PBE run on Cs4EuMgTe4 (I222) finished: net spin moment = 0.7 μB/atom
PBE run on RuIr2Zn (Cmcm) finished: net spin moment = 0.2 μB/atom
r²SCAN+rVV10 run on BaLaAuTe3 (Cmcm) finished: net spin moment = 0.0 μB/atom
PBE run on Ce2ScSi2 (P4/mbm) finished: net spin moment = 0.3 μB/atom
PBE run on Nd5Tl4 (P63/mcm) (remark: 4f moments left out) finished: net spin moment = 0.0 μB/atom
r2SCAN run on Li3Pt2H12 (P-4m2) finished: net spin moment = 0.0 μB/atom
PBEsol run on TiH (Pnma) finished: net spin moment = 0.0 μB/atom
HSEsol run on LiBaSb (P4/nmm) finished: net spin moment = 0.0 μB/atom
r2SCAN run on Sr2ZrReO6 (Pmc2_1) finished: net spin moment = 0.0 μB/atom
PBE run on Co2AlSi2 (P-3m1) finished: net spin moment = 0.0 μB/atom
PBE run on Cu4Mn3O8 (R-3m) finished: net spin moment = 0.0 μB/atom
r²SCAN+rVV10 run on BaCoOS (Cmcm) finished: net spin moment = 0.0 μB/atom
PBE+U run on BaCoF4 (I4_1/a) finished: net spin moment = 0.0 μB/atom
r²SCAN+rVV10 run on La2Pt3Pb2Bi2 (I-4m2) finished: net spin moment = 0.0 μB/atom
r2SCAN run on BaCd2(PO4)2 (R-3) finished: net spin moment = 0.0 μB/atom
r²SCAN+rVV10 run on ZrTeSe (P3m1) finished: net spin moment = 0.0 μB/atom
r2SCAN run on InOCl (Pmmn) finished: net spin moment = 0.0 μB/atom
r2SCAN run on K2IBr3 (R-3m) finished: net spin moment = 0.0 μB/atom
r2SCAN run on Ni4Be5P (R-3m) finished: net spin moment = 0.0 μB/atom
r2SCAN run on K3FeO2 (P4_12_12) finished: net spin moment = 0.0 μB/atom
r²SCAN+U run on Ba2BiCoO6 (P4_2/mnm) finished: net spin moment = 0.0 μB/atom
PBE run on Fe2CrO6 (I2_12_12_1) finished: net spin moment = 0.0 μB/atom
r²SCAN+rVV10 run on AgNi2F6 (P2_1/c) finished: net spin moment = 0.0 μB/atom
PBE run on MnHfTaO6 (Fdd2) finished: net spin moment = 0.0 μB/atom